CuInO2 (space group #99), at a pressure of 8 GPa by PBE+D4 → electronic DOS in a window of about ±0.2 eV centered on the Fermi energy 0.267 states/eV per atom
TiVZn6 (space group #123), uniaxial [110] strain of +1.5% by DFT-r2SCAN → electronic DOS in a window of about ±0.2 eV centered on the Fermi energy 0.585 states/eV per atom, energy relative to the unstrained structure 1.327 meV per atom, tension-positive uniaxial stress 2.076 GPa
VN (space group P63mc) by DFT-r2SCAN → electronic DOS in a window of about ±0.2 eV centered on the Fermi energy 0.471 states/eV per atom, mean magnitude of the group velocity on the Fermi surface 2.384 10⁵ m/s
Mo2CoNiSi2 (space group #166), -1% isotropic strain within the (0001) plane by optB88-vdW → electronic DOS in a window of about ±0.2 eV centered on the Fermi energy 0.681 states/eV per atom
Cd2InSbO2 (space group #139), at a pressure of 5 GPa by WC → electronic DOS in a window of about ±0.2 eV centered on the Fermi energy 0.119 states/eV per atom
PdNiSi4 (space group #166) by DFT-PBE → electronic DOS in a window of about ±0.2 eV centered on the Fermi energy 0.338 states/eV per atom, Voigt–Reuss–Hill shear modulus 22.86 GPa, isotropic Young's modulus in the Voigt–Reuss–Hill (VRH) scheme 64.87 GPa, C11 174.9 GPa, C12 105.2 GPa, C13 116.7 GPa
ZrW2TiSi4 (space group #25), +0.5% isotropic strain within the (100) plane by DFT-r2SCAN → electronic DOS in a window of about ±0.2 eV centered on the Fermi energy 0.385 states/eV per atom
NaAuCl2 (space group Amm2) by DFT-PBE → electronic DOS in a window of about ±0.2 eV centered on the Fermi energy 0.082 states/eV per atom
Zr3Ta3In4 (space group #38) by rev-vdW-DF2 → electronic DOS in a window of about ±0.2 eV centered on the Fermi energy 0.811 states/eV per atom
Cd2SSe (space group #166), constrained to the Sn2SSe lattice by DFT-PBEsol (remark: doubtful) → electronic DOS in a window of about ±0.2 eV centered on the Fermi energy 0.153 states/eV per atom
HfZrN2 (space group #123), +3% isotropic strain within the (100) plane by DFT-PBEsol → electronic DOS in a window of about ±0.2 eV centered on the Fermi energy 0.308 states/eV per atom, mean magnitude of the group velocity on the Fermi surface 10.02 10⁵ m/s, energy relative to the unstrained structure 33.03 meV per atom, mean in-plane stress (negative in compression) 14.83 GPa
Ga3AlN3Sb (space group #156) by DFT (LDA) → electronic DOS in a window of about ±0.2 eV centered on the Fermi energy 0.169 states/eV per atom
In2PSb (space group R3m), -1% biaxial strain in the (0001) plane by DFT-PBE → electronic DOS in a window of about ±0.2 eV centered on the Fermi energy 0.059 states/eV per atom, energy relative to the unstrained structure 1.864 meV per atom, mean in-plane stress (negative in compression) -0.972 GPa
Ru2P (space group Fm-3m) by DFT-r2SCAN → electronic DOS in a window of about ±0.2 eV centered on the Fermi energy 1.216 states/eV per atom, mean magnitude of the group velocity on the Fermi surface 4.968 10⁵ m/s
Ti2VCu3 (space group P3m1), at 8 GPa by DFT (LDA) → electronic DOS in a window of about ±0.2 eV centered on the Fermi energy 0.816 states/eV per atom
BaAl2RuO6 (space group #155) by DFT-PBEsol → electronic DOS in a window of about ±0.2 eV centered on the Fermi energy 0.366 states/eV per atom